At the r2SCAN meta-GGA level, the Zr-Co-Zn-Al compound ZrCoZnAl (space group F4̄3m) shows a 450 nm reflectance of 49 %, a 550 nm reflectance of 51 %, a 633 nm reflectance of 50 % and a 650 nm reflectance of 50 %.
At the r2SCAN meta-GGA level, Cu₃GeO₄ (space group Cm) shows a 44 component of the elastic stiffness tensor in Voigt notation of 31.7 GPa, a 55 component of the elastic stiffness tensor in Voigt notation of 42.0 GPa, a 66 component of the elastic stiffness tensor in Voigt notation of 18.9 GPa, a 15 component of the elastic stiffness tensor in Voigt notation of -21.3 GPa, a 25 component of the elastic stiffness tensor in Voigt notation of -14.2 GPa and a 35 component of the elastic stiffness tensor in Voigt notation of -31.9 GPa.
According to r2SCAN meta-GGA, the Mg-W-Pd compound Mg₂WPd₉ (space group P4/mmm) has a 11 component of the elastic stiffness tensor in Voigt notation of 221 GPa, a 12 component of the elastic stiffness tensor in Voigt notation of 152 GPa, a 13 component of the elastic stiffness tensor in Voigt notation of 130 GPa, a 33 component of the elastic stiffness tensor in Voigt notation of 208 GPa, a 44 component of the elastic stiffness tensor in Voigt notation of 90.6 GPa and a 66 component of the elastic stiffness tensor in Voigt notation of 101 GPa.
At the r2SCAN meta-GGA level, the Y-Co-Ga compound Y₂Co₃Ga₅ (space group Ibam) shows an atomic volume of 16 Å³ per atom.